Simulation summary

Within HSE06, the (010) face of CdLiRbS₂ [C2/m, no. 12] (6.3 Å film) is found to have a theoretical E_g of 2.13 eV.
Hf2PdSi2 [C2/m] was studied in r2SCAN, where its cell length a equals 10.19 Å, its lattice constant b equals 3.912 Å, its c-axis length equals 9.430 Å, its crystal density equals 10.42 g/cc, its nearest-neighbor distance averaged over all atoms equals 2.511 Å and its conventional unit-cell parameter β equals 118.3 degrees.
The (101) surface of ZrTaC2 [P4/nmm] (9.1 Å film) was studied in LDA (remark: doubtful: it includes the strain energy of another functional's geometry), where its γ_surf equals 4.05 J/m2.
An As substitutional on O in double perovskite strontium aluminum tantalate [Fm3̄m, no. 225] (1 in 24) was studied in HSE06 (remark: doubtful: it includes the strain energy of another functional's geometry), where its energy of substitution equals 9.74 eV.
Within PET-MAD-S 1.6 (machine-learned potential), a neutral Sc-site vacancy (site 1 of 2) in BiInN₂Sc₄ [P6̄m2, no. 187] (32-atom cell, from the pure elements) is found to have a formation enthalpy of 2.38 eV.
The (112̄0) face of CMgTi₂ [R3̄m, no. 166] (9.2 Å film) was studied in r2SCAN+D3(BJ), where its DOS within ~0.2 eV of E_F equals 0.815 states/eV per atom.
Ag₃Pt [R3̄m, no. 166] was studied in EAM (force field), where its lowest ω_opt(Γ) (< 0 if imaginary) equals 46.03 cm-1.
The (100) face of AuCl₂K [C2/m, no. 12] (12.2 Å film) was studied in WC, where its theoretical E_g equals 3.64 eV.
NaO₃ (sodium ozonide) [Imm2, no. 44] was studied in PBEsol, where its theoretical E_g equals 0.00 eV.
The (112̄0) face of CdMgSTe [R3m, no. 160] (8.6 Å film) was studied in HSE06, where its theoretical E_g equals 2.53 eV.
Within HSE06, a neutral Ge antisite on the Zr site (site 1 of 2) in GeO₈TiZr₂ [Cmm2, no. 35] (24-atom cell) is found to have a theoretical max. energy gap near E_F of 3.760 eV and a theoretical gap between the highest occupied and lowest unoccupied levels of 3.760 eV.
Within r2SCAN, a neutral Ni-site vacancy (site 2 of 3) in Al₄Ni₅Zr [P4/mmm, no. 123] (40-atom cell) is found to have a DOS within ~0.4 eV of E_F of 0.564 states/eV per atom.
The (110) face of Cu₈Sb [I4/mmm, no. 139] (11.0 Å film) was studied in MS1, where its DOS within ~0.2 eV of E_F equals 0.306 states/eV per atom.
The (100) face of CuHfPd [I4mm, no. 107] (8.4 Å film) was studied in AM05, where its E_vac − E_F equals 3.63 eV.
A film with its surfaces parallel to the (001) planes of CaPd₂Sn (about 11 Å thick (on the ordered crystal's own axes), with Sr for the outermost Ca) was studied in HSE06, where its DOS within ~0.2 eV of E_F equals 0.292 states/eV per atom.
Within PBEsol, a (110) film of ScTiCo2 (about 8 Å thick, with Mg for the outermost Sc) is found to have an E_vac − E_F of 4.26 eV.